DFT results

- RhMnTa$_2$ [P4/mmm]: r2SCAN plasma frequency 4.87 eV, rms Fermi velocity ⟨v_F²⟩^(1/2) 4.77 ×10⁵ m/s, figure of merit ρ$_{0λ}$ 10.3 ×10⁻¹⁶ Ω m², lowest Drude plasma frequency 4.02 eV, Drude plasma energy (maximum over directions) 5.25 eV, ρ$_{0λ}$ along the best axis 8.79 ×10⁻¹⁶ Ω m²
- Na2LiInSb2 [Ibam]: r2SCAN+rVV10 shifted to the HSE06 gap refractive index in the long-wavelength limit 3.21, optical dielectric constant 10.3, refractive index at 589 nm 4.39, long-wavelength refractive-index anisotropy 0.289, optical birefringence at 589 nm 0.989, E$_{onset}$ (direct absorption, α = 1/μm) 1.53 eV
- InSc$_2$CuS$_4$ [Cmcm]: r2SCAN r²SCAN bandgap excluding SOC 0.28 eV
- VCrSe$_5$ [P2$_1$/m]: r2SCAN+rVV10 average Bader volume of Cr 10.3 Å^3, average Bader volume of V 9.5 Å^3, average Bader volume of Se 25.1 Å^3
- Ta2MoRh [Fm-3m]: r2SCAN ħω_p (intraband, unscreened) 5.31 eV, solar energy absorption of an opaque layer 41 %, luminous transmittance of a 10 nm thick film 11 %, average interband ε₂ between 800 and 2500 nm 22
- NaInAl2Br8 [P-3m1]: r2SCAN+rVV10 shifted to the HSE06 gap E$_{onset}$ (direct absorption, α = 1/μm) 4.69 eV, calculated absorption threshold measured from the band-gap energy 0.44 eV, E$_{onset}$ (direct absorption, α = 10/μm) 4.83 eV, 589 nm absorption coefficient due to k-conserving transitions 0.00 per μm, photovoltaic efficiency limit of a 0.5 μm film from direct optical transitions 0.0 %
- ZrLi$_2$I$_6$ [R$\bar{3}$]: r2SCAN + spin-orbit coupling spin splitting of the valence band 0.00 meV, spin-splitting parameter α of the valence band 0.00 eV Å, conduction-band spin splitting 0.00 meV, spin-splitting parameter α of the conduction band 0.00 eV Å
- AlZr$_3$N [Cmcm]: r2SCAN reflectance at a wavelength of 450 nm 45 %, reflectance at a wavelength of 550 nm 48 %, reflectance at a wavelength of 633 nm 50 %, reflectance at a wavelength of 650 nm 50 %